We ran hybrid DFT (HSE06) on a neutral Pd vacancy in ZrRhPdAu (Pmmm) (32-atom cell, from the pure elements) (remark: doubtful: it includes the strain energy of another functional's geometry) and found that its energy of formation is 2.5 eV. When neutral Vac_Y (20-fold site) in Ir7Ni2Y3 (C2/m) (vs. pure elements, 36 atoms/cell) is calculated with DFT (r2SCAN), the energy of formation is 5.6 eV. When neutral Vac_Mg in Al3MgRh4 (P4/mmm) (vs. pure elements, 32 atoms/cell) is calculated with hybrid DFT (HSE06) (remark: doubtful: it includes the strain energy of another functional's geometry), the energy of formation is 3.1 eV. When neutral Hg_Si in HgLi2Se4Si (I-42m) (vs. pure elements, 32 atoms/cell) is calculated with r2SCAN+rVV10, the energy of formation is 3.5 eV. We ran DFT (r2SCAN) on a neutral Sn-on-Se antisite (3-fold site) in Cr4SnSe8 (F-43m) (26-atom cell, from the pure elements) and found that its energy of formation is 2.8 eV. When neutral Vac_Hf in ordered Hf0.5Zr0.5O2 (I41md) (vs. pure elements, 24 atoms/cell) is calculated with DFT (PBEsol), the energy of formation is 16.6 eV. When neutral Hf_i in Bi2HfPd9 (P4/mmm) (vs. pure elements, 24 atoms/cell) is calculated with PET-MAD-S 1.6 (machine-learned potential), the energy of formation is 5.3 eV. When neutral Vac_Hf (next to 6 C) in AlCHf3N (P-3m1) (vs. pure elements, 48 atoms/cell) is calculated with BEEF-vdW (remark: doubtful: it includes the strain energy of another functional's geometry), the energy of formation is 7.5 eV.